Calculated properties

crystal	method	ΔE(strain + steric) [eV per dimer]	ionisation potential [eV]
H$_3$C–Si–O–Si–NH$_2$ surface dimer	PBE	0.32	3.63
H$_2$N-Si-CH$_2$-Si(O)(O)-NH$_2$ dimer structure at ε = −1%	PBE	1.04	3.84
F–Si–NH–Si(NH)–F dimers at −1% strain	PBE	0.77	5.12
+0.5% strained surface of H$_2$N–Si–CH$_2$–Si–OH dimers	PBE	0.13	3.92